{"formula": "amorphous In-Ga oxide (In:Ga = 1:1)", "case": "O atom (bonded to 3 Ga; 2.81 Å from the defect) at interstitial H (charge -1; as H on metal; nearest metals Ga at 1.6 Å, Ga at 2.0 Å, Ga at 2.8 Å, In at 3.2 Å and In at 3.2 Å)", "xc": "HSE06 on r2SCAN geometries", "remark": "such values missed their lab check; a learned potential made the glass; usually not the lowest form at this charge", "quadrupole coupling C_Q of ¹⁷O [MHz]": 5.81}
{"formula": "InP", "sg": "F-43m", "case": "under (111)[11-2] shear, all other stress components relaxed", "xc": "r²SCAN", "strain normal to the plane (at 1.4% shear strain) [%]": 0.0, "strain normal to the plane (at 3.5% shear strain) [%]": 0.0, "strain normal to the plane (at 7% shear strain) [%]": 0.0, "strain normal to the plane (at 10.5% shear strain) [%]": 0.0, "strain normal to the plane (at 14% shear strain) [%]": -0.1, "strain normal to the plane (at 17.5% shear strain) [%]": -0.2}
{"formula": "freestanding (010) film of orthorhombic TiO₂ (brookite, space group Pbca) with a thickness of 3 cation layers", "case": "indices based on a 9.2 × 5.4 × 5.1 Å unit cell, bare surfaces", "xc": "HSE06 on r2SCAN+rVV10 geometries", "remark": "not checked against measurements", "surface energy (mean of both faces) [J/m2]": 0.89, "magnitude of the difference between its faces' vacuum levels [eV]": 0.00}
{"formula": "monoclinic HfO₂", "case": "Ti_Hf defect, charge -1, spin 1/2, about C1 symmetry, nucleus: Hf with 7 O at 2.07 to 2.26 Å, 3.42 Å from the atom with the most spin", "xc": "HSE06", "remark": "hardly checked against measurements for such a metal; the isotropic part lacks core polarization", "isotropic ¹⁷⁷Hf hyperfine coupling a [MHz]": 4.64, "axial ¹⁷⁷Hf hyperfine coupling b (A∥ = a + 2b) [MHz]": -0.13}
{"formula": "CHCHCHCH* on Si-terminated C54-TiSi₂(111)", "xc": "optB88-vdW//rev-vdW-DF2", "remark": "the same calculation in rev-vdW-DF2 missed its lab check", "formation energy (against CH4(g) and H2(g)) [eV]": 4.21}
{"formula": "Gd-doped polar orthorhombic HfO₂ (Pca2₁) with Gd on 6.25% of cation sites and charge-compensating vacancies on 1.56% of O sites", "case": "0 GPa, Hf₃₀Gd₂O₆₃ quasirandom supercell, single configuration", "xc": "HSE06", "remark": "not checked against measurements", "lattice constant a [Å]": 5.266, "lattice constant b [Å]": 5.054, "lattice constant c [Å]": 5.095}
{"formula": "3C-SiC", "case": "F_C defect, 3C polytype, charge +2, spin 1/2, about C3v symmetry, nucleus: C with 4 Si at 1.88 to 1.89 Å, 3.57 Å from the atom with the most spin, mean of 3 alike", "xc": "HSE06", "remark": "probably depends on the cell's size", "isotropic ¹³C hyperfine coupling a [MHz]": 10.1, "axial ¹³C hyperfine coupling b (A∥ = a + 2b) [MHz]": 0.07, "net spin on the atom (in its Voronoi cell) [electrons]": 0.001, "net s spin on the atom (in its PAW sphere) [electrons]": 0.001}
{"formula": "ZnGaInO₄", "sg": "P2/m", "case": "Re_Ga defect, Ga and Zn ordered in rows, charge +3, spin 1/2, about Cs symmetry, nucleus: Zn with 4 O at 1.91 to 2.10 Å, 3.34 Å from the atom with the most spin, mean of 2 alike", "xc": "HSE06", "quadrupole coupling eQVzz/h of ⁶⁷Zn [MHz]": 19.8, "field-gradient asymmetry η": 0.48, "net spin on the atom (in its Voronoi cell) [electrons]": 0.001}
{"formula": "the aqueous cleavage of the Si-C bond of Si(OH)3-CH(SiH3)2 (a cluster model of SiC or SiCO) by acid hydrolysis with H3O⁺", "case": "3 further explicit waters, etchant at 1 mol/L, dissociative path", "xc": "LC-ωPBE-D3(BJ)/SMD//B3LYP-D4", "remark": "this method missed its lab check; probably too high, as the hydronium must stay beside the bond", "Gibbs energy of the reactant complex relative to the separated reactants (25 °C) [kJ/mol]": 30.6, "Gibbs energy of the first transition state relative to the separated reactants (H transfer, 25 °C) [kJ/mol]": 179.5, "Gibbs energy of the first intermediate relative to the separated reactants (with the bond whole, 25 °C) [kJ/mol]": 159.6, "Gibbs energy of the second transition state relative to the separated reactants (Si-C breaks, 25 °C) [kJ/mol]": 170.7, "Gibbs energy of the second intermediate relative to the separated reactants (with the bond broken and nothing in its place, 25 °C) [kJ/mol]": 134.7, "Gibbs energy of the product complex relative to the separated reactants (25 °C) [kJ/mol]": -37.0}
{"formula": "clean Mo(110) single-crystal surface", "case": "ordered monolayer of the phosphonic acid C11H25O3P (R-PO(OH)2 → RPO3H* + ½ H2, R = undecyl), coverage 4.09 molecules nm⁻², 2 per surface cell", "xc": "optB88-vdW on rev-vdW-DF2 geometries", "remark": "this kind of calculation missed its lab check; such changes were mostly too negative; noisy by about 0.05 eV", "change in work function on coating [eV]": -2.34}
{"formula": "m-ZrO₂", "case": "Re_Zr defect, net spin moment: 2 μB for charge +1, 3 μB for charge 0", "xc": "DD-r2SCAN", "remark": "a lower electronic state was found; the host also self-traps holes; such values missed their lab check", "vertical emission energy if radiative (hole capture at charge 0) [eV]": 1.80, "vertical photoionization energy (hole release from charge +1) [eV]": 4.92}
{"formula": "AlTiAu₂", "sg": "Fm-3m", "xc": "RPBE + Boltzmann transport with electron-phonon scattering", "remark": "the same calculation in r2SCAN missed its lab check on Hall coefficients for a constant mean free path; the lattice has imaginary phonons at 295 K in one or more functionals", "ordinary weak-field Hall coefficient at 295 K (negative if electron-like) [×10⁻¹⁰ m³/C]": -4.25, "phonon-limited Hall mobility at 295 K [cm²/(V s)]": 8.3}
{"formula": "gaseous SOBr2", "case": "name: thionyl bromide", "xc": "CCSD(T)//ωB97X-D3(BJ)", "remark": "not checked against measurements; spin-contaminated", "anion vertical detachment energy [eV]": 4.70}
{"formula": "otherwise H-covered Si(001)-2×1", "case": "band of the Si-Cl stretch of Cl bonded to Si (mixed with the motion of the slab's own bonds; one mode per cell) at the reacting site before the step Cl* + H* → HCl(g) (with one atom from each of two neighbouring top atoms that aren't dimerised (SiH-Cl and GeH-H); each site atom also has an outer H), 2.4 nm² cell", "xc": "rev-vdW-DF2", "mean length of the stretching bonds [Å]": 2.091}
{"formula": "Y3Cu4Si4", "sg": "Immm", "case": "r2SCAN structure, axes a < b < c", "xc": "r²SCAN", "product ρλ of resistivity and mean free path (constant mean free path, along a) [×10⁻¹⁶ Ω m²]": 21.6, "product ρλ of resistivity and mean free path (constant mean free path, along b) [×10⁻¹⁶ Ω m²]": 30.1, "product ρλ of resistivity and mean free path (constant mean free path, along c) [×10⁻¹⁶ Ω m²]": 49.9, "product ρλ of resistivity and mean free path (constant mean free path, from the conductivity's mean over directions) [×10⁻¹⁶ Ω m²]": 30.1}
{"formula": "clean (110) facet of W", "case": "reaction HfCl4 → HfCl3* + Cl* at a full inhibitor layer of ethanethiol (bound by EtSH → C2H5S* + ½ H2; 6.1 per nm²), 10 Pa gas pressure, 1.48 nm² cell", "xc": "transition-state theory on optB88-vdW//r2SCAN+rVV10", "remark": "not checked against measurements; a product has no bond to the surface, and might desorb; an unconfirmed saddle; other bonds change too; the inhibitors move aside, over an unknown barrier; with estimated vibrations", "log10 of the reverse rate constant in s⁻¹ (250 °C)": 9.5}